Simulation summary

* wurtzite GaN (space group P63mc), Al on Ga's site next to a vacancy of Ga, charge -1, spin 1, about C1 symmetry, nucleus: Ga with 4 N at 1.92 to 1.96 Å, 1.92 Å from the atom with the most spin, the 2nd highest in isotropic coupling's size of 3 such: r2SCAN on HSE06 geometries quadrupole coupling eQVzz/h of ⁶⁹Ga 11.1 MHz, net spin on the atom (in its Voronoi cell) -0.006 electrons
* β-Ga2O3 (space group C2/m), F on O's site next to a vacancy of Ga, charge -1, spin 1/2, on the Ga site with 4 O at a mean 1.84 Å and the O site with 3 Ga at a mean 1.91 Å, about Cs symmetry, nucleus: Ga with 6 O at 1.96 to 2.04 Å, part of the defect, 3.71 Å from the atom with the most spin: PBEsol on HSE06 geometries quadrupole coupling eQVzz/h of ⁶⁹Ga 20.1 MHz, net spin on the atom (in its Voronoi cell) -0.001 electrons
* InGaZnO4 (space group P2/m), Fe on Ga's site, Ga and Zn ordered in rows, charge 0, spin 5/2, about Cs symmetry, nucleus: Ga with 5 O at 1.87 to 2.17 Å, 3.31 Å from the atom with the most spin, mean of 2 alike: HSE06 hybrid DFT quadrupole coupling eQVzz/h of ⁶⁹Ga 10.8 MHz, field-gradient asymmetry η 0.20, net spin on the atom (in its Voronoi cell) 0.006 electrons, net s spin on the atom (in its PAW sphere) 0.002 electrons, net p spin on the atom (in its PAW sphere) 0.003 electrons, net d spin on the atom (in its PAW sphere) 0.002 electrons